Compound & System & Theory & Remark & Smallest-magnitude principal value of the ²⁹Si hyperfine tensor [MHz] & ²⁹Si principal hyperfine coupling constant (intermediate in magnitude) [MHz] & Largest-magnitude principal component of A(²⁹Si) [MHz] \\
\hline
silicon & zinc-vacancy complex (Zn_Si–v_Si), charge -1, spin 1/2, about Cs symmetry, nucleus: Si with 4 Si at 2.35 to 2.36 Å, 3.98 Å from the atom with the most spin, mean of 2 alike & DFT-HSE06 & the isotropic part lacks core polarization & -9.60 & -9.91 & -18.4 \\